Computed values

[HSE06 on r2SCAN geometries] BP (F-43m) with 6.25% of the B atoms replaced by Cd (2.7×10²¹ cm⁻³), periodic array of neutral dopants, at the undoped r2SCAN lattice, no spin-orbit coupling (remark: not checked against measurements; its carriers are neither clearly free nor bound): dopant-induced CB edge shift (host-core reference) = 0.187 eV, fraction of spectral weight preserved at the conduction band edge = 89 %, percentage contribution of cadmium to the conduction band minimum (CBM) = 5.5 %
[HSE06 on r2SCAN geometries] 3C-SiC (F-43m) with Mg on 6.25% of the Si sites (3.0×10²¹ cm⁻³), periodic array of neutral dopants, at the undoped r2SCAN lattice, no spin-orbit coupling (remark: not checked against measurements; its carriers are neither clearly free nor bound): dopant-induced CB edge shift (host-core reference) = 0.187 eV, fraction of spectral weight preserved at the conduction band edge = 97 %, percentage contribution of magnesium to the conduction band minimum (CBM) = 1.9 %